Li2TiO3 in C2/c, monoclinic
functional: DFT-PBEsol
volume: 9 Å³/atom

FeB-type HfSi, neutral Si on the Hf site (Si_Hf), simulation box of 32 atoms
functional: DFT-PBEsol
mean outward shift of the defect site's first shell of neighbours: -0.039 Å
largest shift of a host atom: 0.145 Å

HfZrSi2O8 in I-4m2, tetragonal, neutral vacant Si site (Va_Si) (site 1 of 2), simulation box of 36 atoms
functional: DFT-PBE
net spin moment of the cell: 4 μB
largest spin moment on one atom: 0.905 μB

Ti2CN(11-20) slab in R-3m, rhombohedral, t_film = 7.5 Å
functional: DFT-PBE
density of states within about 0.2 eV of the Fermi level: 0.364 states/eV per atom